DFT results

Within GGA-PBEsol, grain-boundary diffusion of Sb along the (10-12)[1-210] symmetric tilt boundary of hcp Ru (remark: the same calculation in r2SCAN missed its lab check) is found to have an E<sub>m</sub>(Sb_Ru–V_Ru) along [1-210] of 2.66 eV and an E<sub>m</sub>(Sb_Ru–V_Ru) along [10-1-1] of 3.20 eV.